Computed values

At the r2SCAN level, the (0 0 1) intermetallic Ta2Mn surface (I4/mmm) (14.5 Å film) shows a mean nearest-neighbour (NN) spacing of 2.631 Å, a height difference between the highest and lowest nuclei in the film of 12.63 Å and a shortest interatomic distance of 2.595 Å.
According to r2SCAN, a neutral barium-site vacancy (site 2 of 2) in Ba2In2O5 (barium indate) (C2/c) (36-atom cell) has an average outward displacement of the defect's nearest neighbors of 0.091 Å and a maximum change in position of a host atom of 0.283 Å.
At the HISS level, intermetallic ScZr3Sn2 (P-4m2) shows a near-Fermi-level density of states (DOS, window half-width ≈ 0.4 eV) of 0.598 states/eV per atom.
At the r2SCAN level, Zn substituting for Hg in Ag2HgSiS4 (Pmn21) (1 in 4) shows a substitutional energy of -1.35 eV.
At the r2SCAN level, the (0 0 1) surface plane of FeSb2 (iron diantimonide) (Pnnm) (7.8 Å film) (remark: doubtful: the average over energy may be far from the value at the Fermi level itself, and can even change the other way) shows a near-Fermi-level density of states (DOS, window half-width ≈ 0.2 eV) of 0.700 states/eV per atom.
At the HSE06 level, AgCuGa2TeSe3 (P1) shows a Θ_D (elastic) of 234.6 K.
At the PBEsol level, the (10-11) intermetallic AgCu2Al4 surface (R-3m) (12.0 Å film) shows a surface energy σ of 1.22 J/m2.
At the HSE06 level, Co substituting for Ge in MnGaGe (P4/nmm) (1 in 8) (remark: doubtful: it includes the strain energy of another functional's geometry) shows a substitutional energy of -0.12 eV.